unsupported 2-cation-layer HfO2 (-111) slab cleaved from the monoclinic P21/c phase, bare / r²SCAN on r²SCAN+rVV10 geometries (remark: not checked against measurements) / γ_surf (mean of both faces) 1.23 J/m2 / energy with respect to the bulk monoclinic (P21/c) phase 835.6 meV per cation / magnitude of the vacuum-level offset between the two faces 0.00 eV
freestanding ZrO2 membrane with (111) faces and 4 cation layers, derived from the cubic Fm-3m polymorph, bare, held to its symmetry / PBEsol on r²SCAN+rVV10 geometries (remark: not checked against measurements; keeps its phase only while its symmetry is held) / γ_surf (mean of both faces) 1.02 J/m2 / energy with respect to the bulk monoclinic (P21/c) phase 499.5 meV per cation / magnitude of the vacuum-level offset between the two faces 0.00 eV
8-cation-layer unsupported (001) slab of anatase TiO2 (space group I41/amd), bare / r²SCAN on r²SCAN+rVV10 geometries (remark: not checked against measurements) / γ_surf (mean of both faces) 1.18 J/m2 / magnitude of the vacuum-level offset between the two faces 0.00 eV
RuAl (space group Pm-3m), (5 -1 1) surface, unreconstructed, vicinal to Al-ended (100), lowest-energy edge termination in PBEsol at midway chemical potentials, whose least coordinated atom is Al with 6 neighbours, stoichiometric / LDA on rescaled PBEsol geometries (remark: not checked against measurements) / γ_surf (chemical potentials midway between the pure elements' limits) 1.80 J/m2
a free-standing (010) film of 8 cation layers cut from polar orthorhombic (Pca21) Hf0.5Zr0.5O2, polar axis c, Hf and Zr in alternate planes, in-plane lattice relaxed, with areas as cut, bare / one-shot HSE06 on r²SCAN+rVV10 orbitals and geometries (remark: not checked against measurements) / γ_surf (mean of both faces) 1.82 J/m2 / energy with respect to the bulk monoclinic (P21/c) phase 442.8 meV per cation / energy of the parent bulk crystal relative to the bulk monoclinic (P21/c) phase 66.1 meV per cation
Rh2Si(101) (space group Pnma), outer planes as cut: Si/Si/Rh/Rh at depths of 0.0/1.0/1.3/1.5 Å, axes: 5.5 × 3.9 × 7.4 Å / optB88-vdW//rev-vdW-DF2 (remark: not checked against measurements) / γ_surf (at mid-range chemical potentials) 2.13 J/m2
Ni2Si(101) (space group Pnma), outer planes as cut: Ni/Ni/Ni/Si at depths of 0.0/0.1/0.4/0.7 Å, axes: 5.0 × 3.7 × 7.0 Å / r²SCAN+rVV10//rev-vdW-DF2 (remark: not checked against measurements) / γ_surf (at mid-range chemical potentials) 3.02 J/m2
freestanding Al2O3 thin film with (001) surfaces and 6 cation layers derived from the bulk θ structure (C2/m), indexed on a 11.8 × 2.9 × 5.6 Å cell, 2×1 cell, with 3 H2O taken up on each face per 34 Å² cell / one-shot HSE06 on r²SCAN+rVV10 orbitals and geometries (remark: the same calculation in r2SCAN+rVV10 missed its lab check) / γ_surf (mean of both faces, relative to the crystal and free H2O at 0 K) -0.39 J/m2 / [E(slab + n H2O) − E(bare slab) − n E(H2O)]/n -1.950 eV
Ir (space group Fm-3m), (11 -1 1) surface, unreconstructed, vicinal to (100) / LDA on rescaled PBEsol geometries (remark: not checked against measurements) / γ_surf 3.51 J/m2
Al3Ta(213) (space group I4/mmm), outer planes as cut: Ta/Al/Al/Al at depths of 0.0/0.4/0.7/1.1 Å, axes: 3.8 × 3.8 × 8.6 Å / RPBE//rev-vdW-DF2 (remark: not checked against measurements) / γ_surf (at mid-range chemical potentials) 2.31 J/m2
a free-standing (100) film of 3 cation layers cut from rutile (P42/mnm) SnO2, bare / HSE06 on r²SCAN+rVV10 geometries (remark: not checked against measurements) / γ_surf (mean of both faces) 1.32 J/m2 / ΔE vs. bulk rutile (P42/mnm) 838.0 meV per cation / magnitude of the vacuum-level offset between the two faces 0.00 eV
Ni2Al3(01-11) (space group P-3m1), outer planes as cut: Al/Ni/Al/Al at depths of 0.0/0.5/0.9/1.9 Å, axes: 4.0 × 4.0 × 4.9 Å / r²SCAN+rVV10//rev-vdW-DF2 (remark: not checked against measurements) / γ_surf (at mid-range chemical potentials) 2.46 J/m2